GaAl7N8 in Cm, point defect Cl_i, alloy with an ordered atomic arrangement / DD-RSH-CAM / shortest Cl–N bond length, q = +1 1.66 angstrom / shortest Cl–Al bond length, q = -1 2.18 angstrom